Computed values

Task: estimate the r2SCAN on r2SCAN+rVV10 geometries result for a surface Ir atom (bonded to 9 Ir; 1.3 Å below the surface's top heavy atom; one of 4 alike) of Ir(111)-(2×2) with 0.25 ML of O in fcc sites.
Answer: net Bader charge of the iridium atom in the ground state -0.05 e and q_Bader(Ir) with the core hole (hole charge included) -0.21 e